Computed values

At the r2SCAN+rVV10 level, orthorhombic ZnPd3F8 (space group Cmmm, no. 65) shows a volume of 13.3 Å³ per atom.

According to r2SCAN+rVV10, HfGe2MoTe3O2F16 (space group C2) has a volume of 15.3 Å³ per atom.